DFT results

Formula	System	Theory	Remark	Result
Sb_3 cluster adsorbed on the α-cristobalite SiO2(101) surface at a coverage of 4.9 single silanols/nm²	best structure from the search, no reaction with the substrate	r2SCAN+rVV10	this method missed its lab check; the flat form isn't level	island binding energy per atom with respect to well-separated adatoms (> 0 if bound) 1.71 eV; detachment energy of one atom to an isolated adatom 2.30 eV; average binding energy per atom of the supported cluster, free-atom reference (positive = bound) 1.90 eV
cluster of 5 Mn atoms on TiN(111) where the next N layer is replaced in full by NH	best structure from the search, no reaction with the substrate	r2SCAN+rVV10	this method missed its lab check; a larger cell may hold a lower, longer shape; rests on an intact structure that is metastable against reacting with the surface; an idealized termination	island binding energy per atom with respect to well-separated adatoms (> 0 if bound) -0.03 eV; detachment energy of one atom to an isolated adatom -0.30 eV; average binding energy per atom of the supported cluster, free-atom reference (positive = bound) 2.25 eV; energy required to break up into separate 3- and 2-atom clusters on the surface -0.57 eV